Computed values

ωB97X-D3(BJ) gives gaseous AlMeEt⁺ (singlet, cation of: ethyl(methyl)aluminium) a ZPE of 2.749 eV.

ωB97X-D3(BJ) predicts that gaseous GaMe(OSiMe3)⁻ (singlet, anion of: methyl(trimethylsiloxo)gallium) has a ZPE of 4.047 eV.

ωB97X-D3(BJ) gives gaseous InMe2(NCO)⁺ (doublet, cation of: (isocyanato)dimethylindium) a ZPE of 2.261 eV.

ωB97X-D3(BJ) gives gaseous InBr3(SMe2) (name: tribromo(dimethyl sulfide)indium) a ZPE of 2.198 eV.

ωB97X-D3(BJ) predicts that gaseous ZnMe(O2CH) (name: (formato)(methyl)zinc) has a ZPE of 1.614 eV.

ωB97X-D3(BJ) predicts that gaseous BOBr (name: bromooxoboron) has a ZPE of 0.209 eV.

ωB97X-D3(BJ) predicts that gaseous Al(SiH3)Cl (name: chloro(silyl)aluminium) has a ZPE of 0.701 eV, an ω_min (harmonic) of 42 cm^-1 and a highest harmonic vibrational frequency of 2242 cm^-1.

ωB97X-D3(BJ) predicts that gaseous Nb(NMe2)⁺ (quartet, cation of: (dimethylamido)niobium) has a ZPE of 2.232 eV.

ωB97X-D3(BJ) predicts that gaseous MoCl(CO)3 (name: tricarbonylchloromolybdenum) has a ZPE of 0.704 eV, an ω_min (harmonic) of 29 cm^-1 and a highest harmonic vibrational frequency of 2153 cm^-1.

ωB97X-D3(BJ) gives gaseous SnMe3(GeH3)⁻ (doublet, anion of: (germyl)trimethyltin) (remark: the ion is at best metastable) a ZPE of 3.450 eV.

ωB97X-D3(BJ) gives gaseous Zr(OMe)4⁺ (doublet, cation of: tetramethoxozirconium) a ZPE of 4.474 eV.

ωB97X-D3(BJ) predicts that gaseous EtPO3H2 (name: ethylphosphonic acid) has a ZPE of 2.744 eV.

ωB97X-D3(BJ) predicts that gaseous P(CF3)3⁺ (doublet, cation of: tris(trifluoromethyl)phosphine) has a ZPE of 1.224 eV.

ωB97X-D3(BJ) gives gaseous InMe(nPr) (name: methyl(propyl)indium) a ZPE of 3.485 eV.

ωB97X-D3(BJ) predicts that gaseous CrF2 (name: chromium difluoride) has a ZPE of 0.090 eV.

ωB97X-D3(BJ) predicts that gaseous CCl3Br⁻ (doublet, anion of: bromotrichloromethane) has a ZPE of 0.203 eV, an ω_min (harmonic) of 77 cm^-1 and a highest harmonic vibrational frequency of 831 cm^-1.

ωB97X-D3(BJ) gives gaseous GeCl2⁺ (doublet, cation of: germanium dichloride) a ZPE of 0.068 eV.

ωB97X-D3(BJ) predicts that gaseous GeH2F⁺ (singlet, cation of: fluorogermyl radical) has a ZPE of 0.466 eV.

ωB97X-D3(BJ) predicts that gaseous Si(NHtBu) (name: (tert-butylamido)silicon) has a ZPE of 3.790 eV.

ωB97X-D3(BJ) gives gaseous AlFI2 (name: fluorodiiodoaluminium) a ZPE of 0.126 eV.

ωB97X-D3(BJ) predicts that gaseous Pt(PF3)⁺ (doublet, cation of: (trifluorophosphine)platinum) has a ZPE of 0.308 eV, an ω_min (harmonic) of 188 cm^-1 and a highest harmonic vibrational frequency of 1039 cm^-1.

ωB97X-D3(BJ) predicts that gaseous RhBr4⁻ (triplet, anion of: rhodium tetrabromide) (remark: a ground state's spin is unsure) has a ZPE of 0.087 eV, an ω_min (harmonic) of 36 cm^-1 and a highest harmonic vibrational frequency of 292 cm^-1.

ωB97X-D3(BJ) predicts that gaseous BCpCl2⁻ (doublet, anion of: dichloro(cyclopentadienyl)borane) has a ZPE of 2.383 eV.

ωB97X-D3(BJ) gives gaseous Mo(CO)2(PF3) (name: dicarbonyl(trifluorophosphine)molybdenum) a ZPE of 0.763 eV.